We ran r²SCAN+U shifted to the HSE06 gap on SrMn2F6 (space group C2/m) and found that its static refractive index n(0) is 1.44, its optical permittivity ε_opt is 2.08, its index of refraction at 589 nm is 1.45, its optical birefringence (λ → ∞) is 0.008, its birefringence Δn at 589 nm is 0.009 and its Abbe number is 77.